First-principles data

r²SCAN gives orthorhombic TaNbPd$_{2}$B$_{2}$ [Amm2] a volume per atom of 12 Å³/atom.